DFT results

crystal  symmetry  method  result
TaNb2As  I-4  r2SCAN  As 4p orbital occupancy per atom 3.5; occupied As 4p band center relative to the Fermi level -4.99 eV
Mg3ZnBi  P21/m  r2SCAN  Zn 3d orbital occupancy per atom 10; occupied Zn 3d band center relative to the Fermi level -7.69 eV; Bi 6s orbital occupancy per atom 1.9; occupied Bi 6s band center relative to the Fermi level -11.49 eV; Bi 6p orbital occupancy per atom 4.7; occupied Bi 6p band center relative to the Fermi level -3.06 eV
Y3CAs  Cmcm  r2SCAN  Y 4d orbital occupancy per atom 2.0; C 2p orbital occupancy per atom 3.4; occupied C 2p band center relative to the Fermi level -1.96 eV; As 4s orbital occupancy per atom 1.5; occupied As 4s band center relative to the Fermi level -11.04 eV; As 4p orbital occupancy per atom 4.0
Ga2Te3  Cc  r2SCAN+rVV10  Ga 4s orbital occupancy per atom 1.2; mean energy of the filled gallium 4s states measured from the valence band edge -7.27 eV; Ga 4p orbital occupancy per atom 1.9; Te 5s orbital occupancy per atom 1.7; mean energy of the filled tellurium 5s states measured from the valence band edge -11.17 eV; Te 5p orbital occupancy per atom 4.2
SrIr6SiSb3  P-6m2  r2SCAN  Sb 5p orbital occupancy per atom 3.4; occupied Sb 5p band center relative to the Fermi level -4.88 eV
Y3RhIr2Ga2Sn  Amm2  r2SCAN  Ga 4s orbital occupancy per atom 1.2; occupied Ga 4s band center relative to the Fermi level -6.63 eV; Ga 4p orbital occupancy per atom 2.1; occupied Ga 4p band center relative to the Fermi level -2.82 eV; Sn 5s orbital occupancy per atom 1.3; occupied Sn 5s band center relative to the Fermi level -8.05 eV
Ba2CuTe2F2  P-4m2  r2SCAN+rVV10  Ba 5p orbital occupancy per atom 6.0; occupied Ba 5p band center relative to the Fermi level -12.62 eV; Cu 3d orbital occupancy per atom 9.7; occupied Cu 3d band center relative to the Fermi level -2.66 eV; Te 5s orbital occupancy per atom 1.8; occupied Te 5s band center relative to the Fermi level -10.49 eV
Au5Ge2Te7  C2  r2SCAN+rVV10  Au 5d orbital occupancy per atom 9.7; occupied Au 5d band center relative to the Fermi level -4.24 eV; Ge 4s orbital occupancy per atom 1.5; occupied Ge 4s band center relative to the Fermi level -9.38 eV; Ge 4p orbital occupancy per atom 2.4; Te 5s orbital occupancy per atom 1.8